Calculated properties

| Crystal | Symmetry | System | Functional | Remark | Result |
|---|---|---|---|---|---|
| Al₂La₅Ru₃ | I2₁3 | isolated Sn solute atom | r2SCAN meta-GGA | it replaces Al | enthalpy of solution at saturation 0.41 eV; solute relaxation volume 7.0 Å³ per solute atom |
| wurtzite MgTe | - | interstitial tellurium (Teᵢ) | HSE06 hybrid DFT | - | charge-state transition level (2+/1+) referenced to the VBM 0.46 eV; charge-state transition level (2+/1+) under the CBM 2.92 eV; charge-state transition level (1+/0) referenced to the VBM 0.55 eV; charge-state transition level (1+/0) under the CBM 2.83 eV; charge-state transition level (0/2-) referenced to the VBM 2.41 eV; charge-state transition level (0/2-) under the CBM 0.96 eV |
| AgO₃P | P2₁/c | calcium on the silver site (CaAg) | r2SCAN with HSE06 band edges | - | charge-state transition level (1+/1-) referenced to the VBM 2.84 eV; charge-state transition level (1+/1-) under the CBM 0.98 eV |
| ordered Ba₀.₂₅Sr₀.₅Ca₀.₂₅(110) surface | Fm3̄m | terminated by BaSr₂Ca over BaSr₂Ca | r2SCAN meta-GGA | - | vertical relaxation of surface barium (negative towards the centre of the slab) 0.03 Å; vertical relaxation of surface strontium (negative towards the centre of the slab) -0.11 Å; vertical relaxation of surface calcium (negative towards the centre of the slab) -0.28 Å |
| Ag2Ga2Se3S | C2 | Ga on Ag's site, in the growth that favours it most | r2SCAN with HSE06 band edges | further charges may be stable | E_f(q = +2, E_F = E_VBM) -0.78 eV; E_f(q = +1, E_F = E_VBM) 0.33 eV; E_f(q = 0, E_F = E_VBM) 1.46 eV |
| Ni3Pt | Pmmm | (001) surface, ending in half a plane of Ni over Pt | r2SCAN meta-GGA | - | work function φ 4.76 eV |
| Al₂O₄Zn spinel | Fd3̄m | oxygen monovacancy (VO) | DD-RSH-CAM | further charges may be stable | ZPL energy for hole capture by the +1 charge state 4.29 eV; lattice relaxation energy for hole capture by the +1 charge state 1.62 eV; average phonon energy ⟨ħω⟩ for hole trapping at a defect of charge +1 60 meV; Huang–Rhys factor S (lower bound, hole capture, q = +1) 27.0; crossing-point barrier for nonradiative multiphonon hole capture by the center in charge state +1 1.11 eV; peak photon energy emitted if hole capture by the +1 charge state is radiative 2.68 eV |
| chalcopyrite As₂CdSi | - | cadmium on the arsenic site (CdAs) | r2SCAN with HSE06 band edges | - | ZPL energy for hole capture by the 0 charge state 0.91 eV; lattice relaxation energy for hole capture by the 0 charge state 0.21 eV; average phonon energy ⟨ħω⟩ for hole trapping at a defect of charge 0 24 meV; Huang–Rhys factor S (lower bound, hole capture, q = 0) 9.0; crossing-point barrier for nonradiative multiphonon hole capture by the center in charge state 0 0.58 eV; peak photon energy emitted if hole capture by the 0 charge state is radiative 0.70 eV |